At the AM05 level, Fe substituting for Zr in c-Zr3N4 [I-43d] (1 in 12) shows a net spin moment of the cell of 4.07 μB and a largest spin moment on one atom of 3.003 μB.